RbNaO [P4/nmm, tetragonal] was studied in r²SCAN, where its density equals 3.88 g/cm³, its energy above competing phases equals -6 meV/atom and its cohesive energy equals 2.77 eV/atom.